Calculated properties

At the MS-PBEl level, RbCuS (Cmcm) shows a formation energy of -0.73 eV/atom.
At the r2SCAN level, GaSi3C3N (Pm) shows a formation energy of -0.46 eV/atom.
According to BLYP, ScAuTe2 (R-3m) has a formation energy of -0.78 eV/atom.
At the r2SCAN level, TiPdPt (P63/mmc) shows a formation energy of -0.83 eV/atom.
At the r2SCAN level, HfAuAl (F-43m) shows a formation energy of -0.62 eV/atom.
At the HSE06+D3(BJ) level, HRhS2 (Pmn21) shows a formation energy of -0.58 eV/atom.
According to PBEsol, Ta2Sn (P63/mmc) has a formation energy of 0.13 eV/atom.
According to PBEsol, Cu2InGaSeS3 (Cm) has a formation energy of -0.53 eV/atom.